Simulation summary

PtSe2, freestanding sheet, two layers, parallel, Se over Pt
functional: WC
electron affinity: 4.51 eV

InSe, freestanding sheet, two layers, turned 180°, Se over In
functional: hybrid DFT (HSE06)
electron affinity: 4.29 eV

SbBiSeTe2, sheet, two layers, turned 180°, Te over Se
functional: PBE+D3(BJ)
remark: doubtful
electron affinity: 4.37 eV

MoTe2, freestanding sheet, two layers, turned 180°, Te over a hollow
functional: r2SCAN+rVV10
electron affinity: 3.86 eV

BiSbSe2Te, freestanding sheet
functional: PBE+D3(BJ)
electron affinity: 4.66 eV

Bi2Se2Te, freestanding sheet
functional: PBE+D3(BJ)
electron affinity: 4.71 eV

SnS2, freestanding sheet, two layers, parallel, S over Sn
functional: DFT (LDA)
electron affinity: 5.76 eV

SiSSe, freestanding sheet, two layers, parallel, Se over Se
functional: LDA+SOC
remark: doubtful
electron affinity: 5.74 eV

CuI, sheet, two layers, parallel, I over I
functional: PBEsol+D3(BJ)+SOC
electron affinity: 2.91 eV

GaInS2, freestanding sheet, two layers, turned 180°, S over a hollow
functional: DFT (r2SCAN)
remark: doubtful
electron affinity: 4.76 eV

MoS2, freestanding sheet
functional: LAK
electron affinity: 4.22 eV

Bi2PbTe4, freestanding sheet, two layers, parallel, Te over Te
functional: hybrid DFT (HSE06)
electron affinity: 4.31 eV

ScSbSe2Te, freestanding sheet, two layers, turned 180°, Te over Se
functional: DFT (LDA)
remark: doubtful
electron affinity: 4.21 eV

GeSb2Te4, freestanding sheet
functional: rev-vdW-DF2
remark: doubtful
electron affinity: 4.38 eV

PtSSe, sheet, two layers, turned 180°, Se over S
functional: hybrid DFT (HSE06)
remark: doubtful
electron affinity: 5.26 eV

ZrSSe, freestanding sheet
functional: r2SCAN+rVV10
remark: doubtful
electron affinity: 5.20 eV